compound & symmetry & system & theory & density of states within about 0.4 eV of the Fermi level [states/eV per atom] \\
\hline
ZrSnS₃Te & No. 156 & - & PBE+D3(BJ) & 0.250 \\
sudovikovite (PtSe₂) & - & substitutional Bi impurity at the Se site, doped at 1 in 18, biaxially strained by +1.6% in the (0001) plane & PBE+D3(BJ) & 0.265 \\